DFT results

GGA-PBEsol run on InMnVBr6 (#149) finished: Debye temperature from elastic wave velocities = 153.1 K
HSE06+D3(BJ) run on P8Se3S (P1) finished: calculated band gap = 0.60 eV
M06-SX run on Cd3Mg2SeTe4 (#119) finished: calculated direct band gap = 2.000 eV
GGA-PBEsol run on Hf2TeSe (#7) finished: transverse elastic wave velocity in the polycrystal = 2.381 km s⁻¹, Debye temperature from elastic wave velocities = 286.8 K
RPA@r2SCAN run on ZnGa2SiAsP3 (#8) finished: formation energy = -0.43 eV atom⁻¹
HSE run on LaSnSbO6 (#149) finished: calculated band gap = 5.12 eV
r²SCAN run on CsNa5H4F2 (Cmmm) finished: formation energy = -1.03 eV atom⁻¹
r²SCAN run on TlCdPCl6 (#149) (remark: without LO-TO splitting) finished: maximum zone-center phonon frequency (no LO-TO splitting) = 288 1/cm
GGA-PBEsol run on Mo4C3 (#160) finished: frequency of the lowest Γ-point optical mode (negative values denote imaginary frequencies) = 89.80 1/cm, ab-plane electron-phonon resistivity at 300 K = 33.48 μΩ cm, c-axis ρe-ph at 300 K = 132.8 μΩ cm, electron-phonon coupling strength λ = 0.651, 300 K electron mean free path = 2.784 nm
GFN1-xTB (tight binding) run on SnGe5C2 (R3m), +1.5% biaxial strain in the (0001) plane finished: N(E) within ~0.2 eV of EF = 0.159 states/eV per atom, E(ε) − E(0) = 3.622 meV atom⁻¹, half-trace of the in-plane stress tensor (compression negative) = 1.721 GPa
r²SCAN run on Ga5Al2P3Sb4 (#160), at 1.5 GPa finished: frequency of the lowest Γ-point optical mode (negative values denote imaginary frequencies) = 31.07 1/cm
HISS run on Hg2MgSSe2 (#156) finished: calculated band gap = 0.84 eV